Calculations on anatase TiO2 (I41/amd) with Ge on 1.56% of the Ti sites (4.6×10²⁰ cm⁻³) (periodic array of neutral dopants, at the undoped r2SCAN lattice, no spin-orbit coupling) with LAK on r²SCAN geometries (remark: not checked against measurements) yield a dopant scattering potential for electrons (rms matrix element times cell volume, between states 0.66 Å⁻¹ apart and 0.12 eV from the band edge) of 44 eV Å³.
With r2SCAN, we obtain for Si<sub>3</sub>Ge (P-4m2) with a substitutional Pb concentration of 7.5×10²⁰/cm³ (6.25% of Ge lattice sites) (neutral dopants arranged periodically in an ordered alloy, fixed undoped r2SCAN cell, without spin-orbit interaction) (remark: not checked against measurements) a dopant scattering potential for electrons (rms matrix element times cell volume, between states 0.57 Å⁻¹ apart and 0.21 eV from the band edge) of 18 eV Å³.
With LAK on r²SCAN geometries, we obtain for In<sub>2</sub>O<sub>3</sub>:Nb (Ia-3, [Nb] = 4.8×10²⁰ cm⁻³, 1.56% of In sites) (neutral dopant in a periodic supercell, site coordinated by 6 O, undoped r2SCAN lattice parameters, site symmetry 2, without SOC) (remark: not checked against measurements) a dopant scattering potential for electrons (rms matrix element times cell volume, between states 0.54 Å⁻¹ apart and 0.99 eV from the band edge) of 62 eV Å³.
With TASK on r²SCAN geometries, we obtain for silicon-doped anatase TiO<sub>2</sub> (I41/amd), 3.12% Ti-site substitution, 9.1×10²⁰ cm⁻³ (neutral dopants in a periodic supercell, undoped r2SCAN lattice parameters, without SOC) (remark: not checked against measurements) a dopant scattering potential for electrons (rms matrix element times cell volume, between states 0.66 Å⁻¹ apart and 0.12 eV from the band edge) of 41 eV Å³.
With HSE06 on r²SCAN geometries, we obtain for cubic SrTiO<sub>3</sub> (Pm-3m) with a 12.5% Nb fraction on the Ti sublattice (2.1×10²¹ cm⁻³) (neutral dopants in a periodic supercell, undoped r2SCAN lattice parameters, without SOC) (remark: not checked against measurements; forms that distort the whole host were lower) a dopant scattering potential for electrons (rms matrix element times cell volume, between states 0.80 Å⁻¹ apart and 0.09 eV from the band edge) of 60 eV Å³.
With LAK on r²SCAN geometries, we obtain for bismuth-doped diamond (Fd-3m, 0.781% of C sites substituted, 1.4×10²¹ cm⁻³) (neutral dopants in a periodic supercell, undoped r2SCAN lattice parameters, without SOC) (remark: not checked against measurements; its carriers are neither clearly free nor bound) a dopant scattering potential for electrons (rms matrix element times cell volume, between states 0.88 Å⁻¹ apart and 0.00 eV from the band edge) of 13 eV Å³.
With r2SCAN, we obtain for BP (F-43m) with 6.25% of the B atoms replaced by Sn (2.7×10²¹ cm⁻³) (neutral dopants in a periodic supercell, undoped r2SCAN lattice parameters, without SOC) (remark: not checked against measurements) a dopant scattering potential for electrons (rms matrix element times cell volume, between states 1.39 Å⁻¹ apart and 0.10 eV from the band edge) of 94 eV Å³.
Calculations on HfS2 (P-3m1) with Br on 5.56% of the S sites (1.7×10²¹ cm⁻³) (bulk layered crystal, periodic array of neutral dopants, at the undoped r2SCAN+rVV10 lattice, no spin-orbit coupling) with TASK on r²SCAN+rVV10 geometries (remark: not checked against measurements) yield a dopant scattering potential for electrons (rms matrix element times cell volume, between states 0.76 Å⁻¹ apart and 0.17 eV from the band edge) of 23 eV Å³.
With r2SCAN, we obtain for InP (F-43m) with 6.25% of the In atoms replaced by Ga (1.2×10²¹ cm⁻³) (periodic impurity array (q = 0), undoped r2SCAN+rVV10 latt. params., w/o SOC) (remark: not checked against measurements) a dopant scattering potential for electrons (rms matrix element times cell volume, between states 1.07 Å⁻¹ apart and 0.81 eV from the band edge) of 30 eV Å³.
Calculations on Si<sub>3</sub>Ge (P-4m2) with a substitutional Sb concentration of 3.8×10²⁰/cm³ (1.04% of Si lattice sites) (ordered alloy, neutral dopants (periodic supercell), site neighbored by 2 Si and 2 Ge, pristine r2SCAN lattice, site symmetry mm2, spin-orbit coupling excluded) with r2SCAN (remark: not checked against measurements; another form is close in energy, and other methods may prefer it) yield a dopant scattering potential for electrons (rms matrix element times cell volume, between states 0.57 Å⁻¹ apart and 0.21 eV from the band edge) of 4 eV Å³.
With TASK on r²SCAN geometries, we obtain for Bi-doped GaSb (F-43m, 5.5×10²⁰ cm⁻³, 3.12% of Sb sites substituted) (periodic impurity array (q = 0), undoped r2SCAN+rVV10 latt. params., w/o SOC) (remark: not checked against measurements) a dopant scattering potential for electrons (rms matrix element times cell volume, between states 0.89 Å⁻¹ apart and 0.14 eV from the band edge) of 28 eV Å³.
With TASK on r²SCAN geometries, we obtain for Tl-doped InSb (F-43m, 4.5×10²⁰ cm⁻³, 3.12% of In sites substituted) (periodic impurity array (q = 0), undoped r2SCAN+rVV10 latt. params., w/o SOC) (remark: not checked against measurements) a dopant scattering potential for electrons (rms matrix element times cell volume, between states 0.83 Å⁻¹ apart and 0.74 eV from the band edge) of 110 eV Å³.
Calculations on Nb_Zn-doped MgZnO<sub>2</sub> (Pmc21) at 6.25% site fraction, 1.3×10²¹ Nb/cm³ (neutral dopants arranged periodically in an ordered alloy, fixed undoped r2SCAN cell, without spin-orbit interaction) with TASK on r²SCAN geometries (remark: not checked against measurements) yield a dopant scattering potential for electrons (rms matrix element times cell volume, between states 0.74 Å⁻¹ apart and 1.26 eV from the band edge) of 66 eV Å³.
With LAK on r²SCAN geometries, we obtain for V-substituted 3C-SiC (F-43m) at a doping level of 3.0×10²¹ atoms/cm³ (6.25% of Si lattice positions) (periodic doping, neutral charge state, lattice vectors held at pristine r2SCAN values, -42m symmetry at the dopant, SOC off) (remark: not checked against measurements; another form is close in energy, and other methods may prefer it) a dopant scattering potential for electrons (rms matrix element times cell volume, between states 1.44 Å⁻¹ apart and 0.00 eV from the band edge) of 3 eV Å³.
Calculations on Al_Zn-doped Zn<sub>2</sub>SnO<sub>4</sub> (P<sub>4122</sub>) at 3.12% Zn-site occupancy, 7.7×10²⁰ cm⁻³ (r2SCAN cell dimensions of the dopant-free crystal, periodic neutral dopants on 6-coordinate sites with O ligands, spin-orbit effects excluded) with TASK on r²SCAN geometries (remark: not checked against measurements) yield a dopant scattering potential for electrons (rms matrix element times cell volume, between states 0.63 Å⁻¹ apart and 1.11 eV from the band edge) of 28 eV Å³.
Calculations on In<sub>2</sub>O<sub>3</sub>:Ge (Ia-3, [Ge] = 4.8×10²⁰ cm⁻³, 1.56% of In sites) (neutral dopant in a periodic supercell, site coordinated by 6 O, undoped r2SCAN lattice parameters, site symmetry -3, without SOC) with r2SCAN (remark: not checked against measurements; another form is close in energy, and other methods may prefer it) yield a dopant scattering potential for electrons (rms matrix element times cell volume, between states 0.54 Å⁻¹ apart and 0.99 eV from the band edge) of 39 eV Å³.
Calculations on 3C-SiC (F-43m) with Pb on 1.56% of the C sites (7.6×10²⁰ cm⁻³) (periodic array of neutral dopants, at the undoped r2SCAN lattice, no spin-orbit coupling) with r2SCAN (remark: not checked against measurements) yield a dopant scattering potential for electrons (rms matrix element times cell volume, between states 1.44 Å⁻¹ apart and 0.00 eV from the band edge) of 130 eV Å³.
Calculations on MgZnO2 (Pmc21) with Mo on 3.12% of the Zn sites (6.6×10²⁰ cm⁻³) (ordered alloy, periodic array of neutral dopants, at the undoped r2SCAN lattice, site symmetry 1, no spin-orbit coupling) with r2SCAN (remark: not checked against measurements; another form is close in energy, and other methods may prefer it) yield a dopant scattering potential for electrons (rms matrix element times cell volume, between states 0.56 Å⁻¹ apart and 0.78 eV from the band edge) of 66 eV Å³.
Calculations on 4H-SiC (P63mc) with a substitutional Pb concentration of 3.0×10²¹/cm³ (6.25% of Si lattice sites) (periodic neutral impurity centers of 3m symmetry, hexagonal site with a first shell of 4 C, pristine r2SCAN lattice vectors, non-SOC calculation) with r2SCAN (remark: not checked against measurements; another form is close in energy, and other methods may prefer it) yield a dopant scattering potential for electrons (rms matrix element times cell volume, between states 1.18 Å⁻¹ apart and 0.00 eV from the band edge) of 35 eV Å³.
Calculations on α-phase Ga<sub>2</sub>O<sub>3</sub> (space group R-3c) with 6.25% of the Ga atoms replaced by Ti (2.6×10²¹ cm⁻³) (periodic array of neutral dopants, undoped r2SCAN lattice, site symmetry 1, no SOC) with r2SCAN (remark: not checked against measurements; another form is close in energy, and other methods may prefer it) yield a dopant scattering potential for electrons (rms matrix element times cell volume, between states 0.86 Å⁻¹ apart and 1.91 eV from the band edge) of 24 eV Å³.
With TASK on r²SCAN geometries, we obtain for bulk ZnO (P63mc) in which phosphorus occupies 2.78% of the zinc positions (impurity density 1.2×10²¹ cm⁻³) (periodic charge-neutral dopants, lattice of the undoped crystal from r2SCAN, site point group m, no spin-orbit coupling) (remark: not checked against measurements; another form is close in energy, and other methods may prefer it) a dopant scattering potential for electrons (rms matrix element times cell volume, between states 0.60 Å⁻¹ apart and 1.05 eV from the band edge) of 140 eV Å³.
With r²SCAN on r²SCAN+rVV10 geometries, we obtain for γ-InSe:Cl (R3m) with 3.12% of Se replaced by Cl (5.3 × 10^20 cm^-3) (bulk layered host, neutral dopant superlattice, site next to 3 In on the +z side of its layer, pristine r2SCAN+rVV10 lattice constants, without spin-orbit coupling) (remark: not checked against measurements) a dopant scattering potential for electrons (rms matrix element times cell volume, between states 0.94 Å⁻¹ apart and 0.76 eV from the band edge) of 84 eV Å³.
With HSE06 on r²SCAN geometries, we obtain for GaP (F-43m) with Se on 3.12% of the P sites (7.7×10²⁰ cm⁻³) (periodic array of neutral dopants, at the undoped r2SCAN lattice, no spin-orbit coupling) (remark: not checked against measurements) a dopant scattering potential for electrons (rms matrix element times cell volume, between states 1.15 Å⁻¹ apart and 0.03 eV from the band edge) of 130 eV Å³.
With LAK on r²SCAN geometries, we obtain for rutile GeO2 (P42/mnm) with Si on 2.08% of the Ge sites (7.5×10²⁰ cm⁻³) (periodic array of neutral dopants, at the undoped r2SCAN lattice, no spin-orbit coupling) (remark: not checked against measurements) a dopant scattering potential for electrons (rms matrix element times cell volume, between states 0.62 Å⁻¹ apart and 1.07 eV from the band edge) of 41 eV Å³.